Simulation summary

We ran SCAN on TaWCrAsP2 (Cm) and found that its DOS near E_F (about ±0.4 eV) is 0.499 states/eV per atom.
We ran r2SCAN on CrTaAs2Cl2 (P-6m2) and found that its DOS near E_F (about ±0.4 eV) is 0.301 states/eV per atom.
When VSn3S6Se2 (P2/m) (+1.6% biaxial strain in the (001) plane, other dimensions held) is calculated with LDA, the DOS near E_F (about ±0.4 eV) is 0.394 states/eV per atom, the spin polarisation in the vicinity of the Fermi level is 41.26 % and the highest spin magnetic moment among all atomic sites is 0.858 Bohr magnetons.
We ran PBEsol on Al4Ta3C6 (R-3m) (on the lattice of Al4Hf3C6) and found that its DOS near E_F (about ±0.4 eV) is 0.221 states/eV per atom.